First-principles data

c-Si, Yᵢ defect, charge +2, spin 1/2, about C3v symmetry, nucleus: Si with 4 Si at 2.35 to 2.36 Å, 4.55 Å from the atom with the most spin, mean of 3 alike | r2SCAN on HSE06 geometries | net spin on the atom (in its Voronoi cell) 0.005 electrons